First-principles data

| compound | case | theory | remark | [E(slab + n HF) − E(bare slab) − n E(HF)]/n [eV] |
|---|---|---|---|---|
| t-Hf$_{0.5}$Zr$_{0.5}$O$_2$ (110) slab in vacuum (P42/nmc, 6 cation layers) | Miller indices referred to a 3.6 × 3.6 × 5.2 Å cell, alternating Hf and Zr planes, 1 HF adsorbed per 26 Å² cell on each surface | one-shot HSE06 on r²SCAN+rVV10 orbitals and geometries | not checked against measurements; the bare film is only metastable; it may have no barrier to the lower form; only metastable | -2.192 |
| t-ZrO$_2$ (110) slab in vacuum (P42/nmc, 6 cation layers) | orientation given for a 3.6 × 3.6 × 5.2 Å bulk cell, each surface carrying 2 adsorbed HF per 26 Å² | r²SCAN on r²SCAN+rVV10 geometries | not checked against measurements; the bare film is only metastable; it may have no barrier to the lower form; only metastable | -2.441 |